Simulation summary

ordered LiZnAs₀.₂₅P₀.₇₅ [Cm] by HSE06 hybrid DFT => average distance between As and its 7 nearest neighbours 2.555 Å, average distance between P and its 7 nearest neighbours 2.502 Å